## Ga₃RhIr₂Zr₃ (10-10) (P-62m, No. 189), slab thickness = 12.4 Å
PBEsol results
calculated band gap: 0.00 eV

## Ga₂CuAu₄Sr (R-3m, No. 166)
PBEsol results
density of states within about 0.4 eV of the Fermi level: 0.345 states/eV per atom

## Al₃Ga₃As₂Sb₄ (Pm, No. 6), point defect V(Al)⁰ (site 3 of 3), vs. pure elements, 24 atoms/cell
optB88-vdW results
remark: doubtful: it includes the strain energy of another functional's geometry
defect formation energy: 2.17 eV

## FeNa₂Br₄ (Cmmm, No. 65)
HSE06 results
largest spin moment on one atom: 3.712 μB

## Co3Zn (P-6m2)
PBEsol results
net moment: 1.04 μB per atom

## Cu5Sb, (010) film, about 8 Å thick, with Pb for the outermost Sb
PBEsol results
mean distance to the nearest neighbour: 2.500 Å
height between the outermost atoms: 6.793 Å
distance from a replaced site to the nearest atom of the rest of the film: 2.720 Å

## YHOS (P2₁/m, No. 11)
HSE06 results
lattice constant a: 5.442 Å
lattice constant b: 3.918 Å
lattice constant c: 6.341 Å
density: 3.700 g/cm³
mean distance to the nearest neighbour: 1.750 Å
β of the conventional cell: 113.7 °

## InZnCa (P31m, No. 157)
PBEsol results
density of states within about 0.4 eV of the Fermi level: 0.572 states/eV per atom